[r2SCAN + T-matrix and Boltzmann transport] β-silicon nitride, K at the Si position (K_Si), orientationally averaged, 1×10²⁰ cm⁻³ defects in the -3 charge state, K displaced on relaxation into an interstitial–vacancy-like pair, without phonon–carrier scattering (remark: this method missed its lab check on dopants that give free carriers; the defect's scattering is probably a little low; this method makes the pure crystal's conductivity far too high; rough, as a distortion around the defect is nearly unstable): lattice thermal conductivity (LTC) at T = 200 K = 110 W/m·K, lattice thermal conductivity (LTC) at T = 400 K = 61.9 W/m·K, lattice thermal conductivity (LTC) at T = 600 K = 45.5 W/m·K
[HSE06 (partly with r2SCAN force constants) + T-matrix and Boltzmann transport] zinc-blende InP (space group F-43m), Cr on In's site, neutral, 3 unpaired electrons, 1e20 defects/cm³ (remark: the same calculation in r2SCAN missed its lab check; leaves out scattering by the defect's spin or reorientation; rough, as its electronic state depends on the k-points; rough, as an atom is too loosely held to be harmonic): lattice thermal conductivity (LTC) at T = 200 K = 11.6 W/m·K, lattice thermal conductivity (LTC) at T = 400 K = 9.17 W/m·K, lattice thermal conductivity (LTC) at T = 600 K = 7.40 W/m·K
[PBEsol (partly with r2SCAN force constants) + T-matrix and Boltzmann transport] wurtzite GaN (space group P63mc), interstitial As, charge +3, no free-carrier scattering, 1e20 defects/cm³, averaged over directions (remark: the same calculation in r2SCAN missed its lab check on dopants that give free carriers; the defect's scattering is probably a little low; rough, as an atom is too loosely held to be harmonic): lattice thermal conductivity (LTC) at T = 200 K = 92.1 W/m·K, lattice thermal conductivity (LTC) at T = 400 K = 58.1 W/m·K, lattice thermal conductivity (LTC) at T = 600 K = 44.4 W/m·K
[PBEsol (partly with r2SCAN force constants) + T-matrix and Boltzmann transport] corundum-type gallium oxide, P at the O position (P_O), orientationally averaged, 1×10²⁰ cm⁻³ defects in the +5 charge state, P displaced on relaxation into an interstitial–vacancy-like pair, without phonon–carrier scattering (remark: the same calculation in r2SCAN missed its lab check on dopants that give free carriers; the defect's scattering is probably a little low): lattice thermal conductivity (LTC) at T = 200 K = 12.9 W/m·K, lattice thermal conductivity (LTC) at T = 400 K = 7.50 W/m·K, lattice thermal conductivity (LTC) at T = 600 K = 5.50 W/m·K
[HSE06 (partly with r2SCAN force constants) + T-matrix and Boltzmann transport] rutile tin dioxide (space group P4_2/mnm), Se at the O position (Se_O), isotropic average, 1×10²⁰ cm⁻³ neutral defects, Se displaced from the lattice site after relaxation (remark: the same calculation in r2SCAN missed its lab check): lattice thermal conductivity (LTC) at T = 200 K = 47.8 W/m·K, lattice thermal conductivity (LTC) at T = 400 K = 25.2 W/m·K, lattice thermal conductivity (LTC) at T = 600 K = 17.2 W/m·K
[PBEsol (partly with r2SCAN force constants) + T-matrix and Boltzmann transport] 4H-silicon carbide, Ca at the C position (Ca_C), 4H stacking, hexagonal C position, Q = +2, Ca relaxed off-centre, free-carrier scattering not included, N_def = 1·10²⁰ cm⁻³, orientation-averaged (remark: the same calculation in r2SCAN missed its lab check on dopants that give free carriers; the defect's scattering is probably a little low; may not be converged in the phonon mesh; rough, as its electronic state depends on the k-points): lattice thermal conductivity (LTC) at T = 200 K = 217 W/m·K, lattice thermal conductivity (LTC) at T = 400 K = 102 W/m·K, lattice thermal conductivity (LTC) at T = 600 K = 72.5 W/m·K
[HSE06 (partly with r2SCAN force constants) + T-matrix and Boltzmann transport] monoclinic zirconia (space group P2_1/c), interstitial Ni (Ni_i), charge state +2, free-carrier scattering neglected, defect concentration 1 × 10²⁰ cm⁻³, directionally averaged (remark: the same calculation in r2SCAN missed its lab check on dopants that give free carriers; the defect's scattering is probably a little low; the host's anharmonic force constants fit less well than usual): lattice thermal conductivity (LTC) at T = 200 K = 14.1 W/m·K, lattice thermal conductivity (LTC) at T = 400 K = 7.24 W/m·K, lattice thermal conductivity (LTC) at T = 600 K = 5.13 W/m·K
[PBEsol (partly with r2SCAN force constants) + T-matrix and Boltzmann transport] indium gallium zinc oxide (ZnInGaO4) (space group R3m), As at the O position (As_O), ordered cell, site: O (nearest neighbors 1 Ga, 3 Zn), charge state: -1, defect conc.: 1e20 cm^-3, carrier scattering excluded, directional avg. (remark: the same calculation in r2SCAN missed its lab check on dopants that give free carriers; the defect's scattering is probably a little low; the change in the bonds probably reaches beyond the atoms calculated; the real, disordered material conducts heat much less well): lattice thermal conductivity (LTC) at T = 200 K = 24.9 W/m·K, lattice thermal conductivity (LTC) at T = 400 K = 12.0 W/m·K, lattice thermal conductivity (LTC) at T = 600 K = 8.16 W/m·K